Calculations on Fm-3m Ag(100) on Pnma Sn2S3(001) with r²SCAN+rVV10 (remark: this method failed a lab check: work of separation) yield a work of separation of 0.683 J/m².
Calculations on P63/mmc Hf(0001) on I4/mcm Ta2B(001), fit 3 with r²SCAN+rVV10 yield a work of separation of 4.75 J/m², a shortest distance across of 2.47 Å and a contact potential of -0.898 eV.